diamond cubic Si (Fd-3m), Au on Si's site next to interstitial Mn, charge +1, spin 3/2, about C3v symmetry, nucleus: Au with 4 Si at 2.34 to 2.50 Å and 1 Mn at 2.57 Å, part of the defect, 2.57 Å from the atom with the most spin | r2SCAN on HSE06 geometries (remark: may be spin-contaminated; sensitive to the k-mesh) | net spin within the atom's Voronoi cell: -0.209 electrons
adsorbate-free Mo(110), C atom (bonded to 2 C and Si, and to Mo of the surface) of intact adsorbed SiPh(OMe)3, surface concentration Γ = 0.65 nm⁻² | r2SCAN ΔSCF on r2SCAN+rVV10 geometries (remark: its lab check passed, but had no case like this) | C 1s binding energy (referenced to the Fermi level, calibrated to one measured line): 283.98 eV
V2N (P-31m, #162), interstitial Ta diffusion | RPBE on r2SCAN geometries (remark: not checked against measurements; a lower path may be missing) | activation energy for migration within the (001) plane: 1.63 eV | upper bound on the migration barrier for three-dimensional diffusion: 2.57 eV | highest saddle-point energy along the Ta diffusion path relative to bulk Ta: 7.17 eV | diffusion barrier between interstitial sites, excluding paths that rest on a host atom's site: 2.30 eV
gaseous 1-C6H12, name: 1-hexene | G0W0@ωB97X-D3(BJ)//ωB97X-D3(BJ) | binding energy of occupied level 7, counted from the highest, with levels of like energy grouped: 14.7 eV | binding energy of occupied level 8, counted from the highest, with levels of like energy grouped: 16.0 eV | binding energy of occupied level 9, counted from the highest, with levels of like energy grouped: 18.6 eV | binding energy of occupied level 10, counted from the highest, with levels of like energy grouped: 19.4 eV
Si dangling bond (backed by two Si and one O) with added OH near the interface of SiO2 on Si0.75Ge0.25(001) strained to Si, 0.8 Å from interface 2 on the Si0.75Ge0.25 side | r²SCAN (remark: one site in one model; the site was built around H, so may be tight; a lower structure may be missing; not checked against measurements) | binding energy of OH at the defect relative to a free OH radical (positive if bound), same charge 0 before and after: 4.54 eV | OH removal energy to a free OH radical with EF at the Si0.75Ge0.25 valence-band maximum: 4.48 eV | OH binding energy vs. the free radical, positive when bound, EF at Si0.75Ge0.25 mid-gap: 4.54 eV | Eb (positive = bound) vs. free OH radical, EF = E_CBM of Si0.75Ge0.25: 4.54 eV
YAl3N4 (Cm), interstitial Li, an ordered alloy | HSE06 + a hydrogenic model with r2SCAN's band mass (remark: a lower state may be missing; the host's gap may be too narrow; this method missed its lab check) | E(1+/0) - E_VBM: 3.69 eV | E_CBM - E(1+/0): 0.04 eV
clean RuAl(110) slab, C atom (bonded to H, 2 C and Ru; C-C 1.50 to 1.51 Å, C-Ru 2.14 Å) of intact adsorbed RuCp2, surface concentration Γ = 1.00 nm⁻² | r2SCAN ΔSCF on r2SCAN+rVV10 geometries (remark: its lab check passed, but had no case like this; partly dissociated, with a bond stretched by over 18%; at best metastable, as a reacted form is lower) | C 1s binding energy (referenced to the Fermi level, calibrated to one measured line): 283.85 eV
amorphous InGaZnO4, Zn atom (bonded to 5 O; to 4 O without the defect; 3.17 Å from the defect) at an O vacancy holding one H (charge -1; as H on metal; the missing O was bonded to 2 Ga and 1 Zn; nearest metals Ga at 1.4 Å, Zn at 1.9 Å, Ga at 2.3 Å, Ga at 3.0 Å and Zn at 3.4 Å) | HSE06 on r2SCAN geometries (remark: such values missed their lab check; a learned potential made the glass; it may ionize in a larger cell; metals trap two of the electrons, and in HSE06 such forms are almost never as stable as charge +1) | C_Q(⁶⁷Zn): 20.9 MHz